1. Si8C5Ge3 (#8), P(Ge) defect (site 1 of 3), substituted fraction x = 1/6: LDA density of states within about 0.4 eV of the Fermi level 0.133 states/eV per atom
2. Zn4Pt4Sr3 (#217), Ba(Sr) defect, 16.7% Ba doping: MS0 (remark: doubtful: the cell isn't fully relaxed) density of states within about 0.4 eV of the Fermi level 0.354 states/eV per atom
3. AlCu3Te4 (#215): r2SCAN density of states within about 0.4 eV of the Fermi level 0.501 states/eV per atom
4. CuZr4As (#124), Au(Cu) defect, substituted fraction x = 1/4: GAM density of states within about 0.4 eV of the Fermi level 0.894 states/eV per atom
5. Nb5Ta5C2N3 (#156), W(Ta) defect (site 1 of 5), 20% W doping: rev-vdW-DF2 density of states within about 0.4 eV of the Fermi level 0.407 states/eV per atom
6. NiRu2B2 (#127): PBEsol density of states within about 0.4 eV of the Fermi level 0.634 states/eV per atom
7. Al2Ta4CN (#164), neutral O(i) defect, 32-atom simulation cell: r2SCAN-L density of states within about 0.4 eV of the Fermi level 0.311 states/eV per atom
8. NiSr2Ge (#160): BLYP density of states within about 0.4 eV of the Fermi level 0.790 states/eV per atom
9. Ga4IrRu2Sr (#166), neutral v(Sr) defect, 32-atom simulation cell: HSEsol density of states within about 0.4 eV of the Fermi level 0.439 states/eV per atom
10. Zn3RhIr2Y3 (#189): WC density of states within about 0.4 eV of the Fermi level 0.497 states/eV per atom
11. ε-TiO, Ru(Ti) defect (6-fold site), substituted fraction x = 1/18: r2SCAN+rVV10 density of states within about 0.4 eV of the Fermi level 0.225 states/eV per atom
12. RhIrNb2 (#123): HSE06 density of states within about 0.4 eV of the Fermi level 0.669 states/eV per atom, shear modulus (Hill average) 98.90 GPa, Young's modulus (Hill average) 264.0 GPa, elastic constant C11 334.9 GPa, elastic constant C12 249.8 GPa, elastic constant C13 194.8 GPa
13. ordered W0.875Mo0.125 (#166), neutral v(W) defect (site 1 of 3), 32-atom simulation cell: PBEsol density of states within about 0.4 eV of the Fermi level 0.490 states/eV per atom
14. ZnCoIr2 (#8), In(Zn) defect, substituted fraction x = 1/9: PBEsol density of states within about 0.4 eV of the Fermi level 0.943 states/eV per atom, spin polarisation near the Fermi level -21.04 %, net spin moment of the cell 19.29 μB, largest spin moment on one atom 1.725 μB
15. Ag, Zr(Ag) defect, substituted fraction x = 1/27: r2SCAN (remark: doubtful) density of states within about 0.4 eV of the Fermi level 0.386 states/eV per atom
16. Mg7In2 (P-31m): r2SCAN density of states within about 0.4 eV of the Fermi level 0.371 states/eV per atom